DFT results

## near-interfacial C_i defect in an a-HfO2/a-InGaZn4O7 stack, 0.4 Å from interface 2 on the a-HfO2 side, q = +4: 3 O neighbours, q = +2: 2 O + 1 Zn neighbours
HSE06 results
remark: one site in one model; one charge is only metastable; not converged with the cell's size; its depth differs with its charge; this method missed its lab check
trap energy E_T − E_V for the +4/+3 transition, with respect to the a-InGaZn4O7 valence band: 4.19 eV
trap depth below the conduction band of amorphous InGaZn4O7, +4/+3 transition: -1.71 eV
trap energy E_T − E_V for the +4/+3 transition, with respect to the a-HfO2 valence band: 4.19 eV
trap depth below the conduction band of amorphous HfO2, +4/+3 transition: 1.36 eV
trap energy E_T − E_V for the +4/+2 transition, with respect to the a-InGaZn4O7 valence band: 3.14 eV
trap depth below the conduction band of amorphous InGaZn4O7, +4/+2 transition: -0.67 eV

## defect complex of C_O and H near the interface of amorphous Al2O3 on amorphous InGaZn4O7, 6.6 Å from interface 1 on the amorphous InGaZn4O7 side
HISS results
remark: one site in one model; the glass itself may hold the carrier; the passivant doesn't stay bonded at the defect; includes a wider rearrangement of the stack; the same calculation in HSE06 missed its lab check
trap energy E_T − E_V for the +3/-1 transition, with respect to the a-InGaZn4O7 valence band: 2.94 eV